DFT (r2SCAN) gives WNbCN in Pm, no. 6 (-1.5% equibiaxial strain in (001)) a longest W bond length in the first coordination shell of 2.102 Å and a strain perpendicular to the (001) plane of 1.123 %.
DFT (r2SCAN) gives W2B3 in Imm2, no. 44 a longest W bond length in the first coordination shell of 2.410 Å.
DFT (r2SCAN) predicts that triclinic CuWO4 in P-1 has a longest W bond length in the first coordination shell of 2.177 Å.
hybrid DFT (HSE06) gives WCa3O6 in P2_1/c, no. 14 (+1.5% equibiaxial strain in (100)) a longest W bond length in the first coordination shell of 1.936 Å and a strain perpendicular to the (100) plane of -1.052 %.
DFT (r2SCAN) gives V3WO8 in Cmmm, no. 65 (-1% equibiaxial strain in (001)) a longest W bond length in the first coordination shell of 1.928 Å and a strain perpendicular to the (001) plane of 0.808 %.
DFT (PBEsol) predicts that γ-WO3 (+0.5% equibiaxial strain in (010)) has a longest W bond length in the first coordination shell of 2.095 Å and a strain perpendicular to the (010) plane of -0.140 %.
DFT (r2SCAN) gives VMo3WC5 in Amm2, no. 38 (+2% [001] uniaxial strain) a longest W bond length in the first coordination shell of 2.201 Å and an avg. transverse strain ε_T of -0.427 %.
DFT (r2SCAN) gives MoW in Cmm2, no. 35 (+1% equibiaxial strain in (001)) a longest W bond length in the first coordination shell of 2.769 Å and a strain perpendicular to the (001) plane of -0.879 %.
DFT (r2SCAN) gives WTa11 in Cmmm, no. 65 (+3% equibiaxial strain in (001)) a longest W bond length in the first coordination shell of 2.862 Å and a strain perpendicular to the (001) plane of -3.361 %.
DFT (PBEsol) gives WMn2B4 in Immm a longest W bond length in the first coordination shell of 2.439 Å.
DFT (r2SCAN) gives W2O5 in C2/c, no. 15 (-2% equibiaxial strain in (001)) a longest W bond length in the first coordination shell of 2.099 Å and a strain perpendicular to the (001) plane of 2.329 %.
DFT (r2SCAN) gives Mo2W4Nb in Cm, no. 8 (+1.5% equibiaxial strain in (001)) a longest W bond length in the first coordination shell of 3.269 Å and a strain perpendicular to the (001) plane of -1.243 %.
DFT (r2SCAN) gives TaW3B4 in Amm2, no. 38 a longest W bond length in the first coordination shell of 2.516 Å.
DFT (r2SCAN) gives orthorhombic WB (-0.8% [010] uniaxial strain) a longest W bond length in the first coordination shell of 2.459 Å and an avg. transverse strain ε_T of 0.264 %.
DFT (r2SCAN) gives W5Cr2 in C2/m, no. 12 (-1.2% equibiaxial strain in (010)) a longest W bond length in the first coordination shell of 3.121 Å and a strain perpendicular to the (010) plane of 0.909 %.
DFT (r2SCAN) gives AlWO4 in Cmmm, no. 65 a longest W bond length in the first coordination shell of 2.006 Å.